perovskite calcium metaplumbate(100) surface, slab thickness = 8.9 Å by r2SCAN+rVV10 -> ionization potential 6.44 eV
SbBO3, substitutional Ti impurity at the Sb site in a sheet, site fraction 1/6 by DFT (PBEsol) (remark: doubtful) -> ionization potential 3.59 eV
La2CrO6 (lanthanum chromium oxide) in #15, (001) face, slab thickness = 8.0 Å by DFT (r2SCAN) -> ionization potential 5.20 eV
ScGaO3 (scandium gallium oxide) in #15, (001) face, slab thickness = 7.9 Å by HISS -> ionization potential 7.89 eV
SrAg2Te2 (strontium silver telluride) in #139, (100) face, slab thickness = 4.2 Å by HLE17 -> ionization potential 5.13 eV
ordered GaTe0.5S0.5, substitutional Zn impurity at the Ga site (next to 1 Ga, 1 S and 2 Te) in a sheet, site fraction 1/16 by DFT (PBEsol) (remark: doubtful) -> ionization potential 5.34 eV
SnPt3S4Se4 in #8, two-dimensional (2D) nanosheet, 2-layer-thick film by HSE12+SOC (remark: doubtful) -> ionization potential 6.33 eV
CsMgTlTe2 (cesium magnesium thallium telluride) in #12, (010) face, slab thickness = 7.0 Å by DFT (PBEsol) -> ionization potential 4.09 eV
Bi3AsS3(010) surface in #11, slab thickness = 10.3 Å by DFT (LDA) -> ionization potential 4.92 eV
KLuO2 (potassium lutetium oxide) in #166, (11-20) face, slab thickness = 6.7 Å by hybrid DFT (HSE06) -> ionization potential 4.58 eV
Rb4Au2O (rubidium gold oxide) in #12, (010) face, slab thickness = 4.3 Å by hybrid DFT (HSE06) -> ionization potential 2.99 eV
BiInSe3 (bismuth indium selenide) in #62, (001) face, slab thickness = 13.5 Å by DFT (PBEsol) -> ionization potential 5.47 eV
Mg3ZnO4 in Cm, (010) surface, 8.2 Å film by DFT (PBEsol) -> ionization potential 5.59 eV
CaBiO2Cl in P21/m, (010) surface, 8.2 Å film by PBEsol+D3(BJ) -> ionization potential 5.90 eV
ordered In0.5Ga0.5S in #186, two-dimensional (2D) nanosheet, 2-layer-thick film by r2SCAN+D4 (remark: doubtful) -> ionization potential 6.62 eV
Ca4PbTe5 (calcium lead telluride) in #139, (100) face, slab thickness = 9.0 Å by DFT (PBEsol) -> ionization potential 4.55 eV
Cd3S2Se in P63mc, (10-10) surface, 10.9 Å film by DFT (PBEsol) -> ionization potential 5.72 eV
TlI3 in Pnma, (001) surface, 19.1 Å film by HSE12 -> ionization potential 6.98 eV
TiP2O6F2 in P-3m1, sheet, 1 layer by DFT (r2SCAN) -> ionization potential 8.18 eV
TaAsO5, (100)-oriented film, ca. 10 Å thick, in the ordered crystal's own setting by DFT (r2SCAN) -> ionization potential 7.97 eV
CdHg2Zn2Se5 (cadmium mercury zinc selenide) in #160, (11-20) face, slab thickness = 4.2 Å by hybrid DFT (HSE06) -> ionization potential 6.16 eV
orthorhombic magnesium tin nitride(100) surface, slab thickness = 14.8 Å by DFT (LDA) -> ionization potential 4.74 eV
HfSnS4 (hafnium tin sulfide) in #26, two-dimensional (2D) nanosheet, 3-layer-thick film by r2SCAN+D3(BJ) -> ionization potential 6.89 eV
GaAlS3 in Cmc21, sheet, 1 layer by PBEsol+D3 -> ionization potential 6.66 eV
CsAcTe2 (cesium actinium telluride) in #166, (11-20) face, slab thickness = 4.8 Å by DFT (PBEsol) -> ionization potential 4.74 eV
AlTiSiN(10-10) surface in #186, slab thickness = 4.9 Å by SOGGA (remark: doubtful: a label or description may not fit the structure that was computed) -> ionization potential 3.78 eV
Ti2FePtSb2 (titanium iron platinum antimonide) in #122, (110) face, slab thickness = 6.4 Å by DFT (r2SCAN) -> ionization potential 4.43 eV
La2YIn3Te6 in C2/m, (010) surface, 6.7 Å film by DFT (PBEsol) -> ionization potential 3.52 eV
Tl4InBr5 (thallium indium bromide) in #87, (100) face, slab thickness = 15.5 Å by DFT (LDA) -> ionization potential 5.47 eV
SrMg2F6 (strontium magnesium fluoride) in #162, (10-11) face, slab thickness = 13.6 Å by DFT (LDA) -> ionization potential 8.41 eV
TlSe-type thallium monosulfide(101) surface, slab thickness = 7.7 Å by DFT (r2SCAN) -> ionization potential 5.19 eV
Ba2CaS3 in Immm, (010) surface, 12.3 Å film by DFT (r2SCAN) -> ionization potential 4.46 eV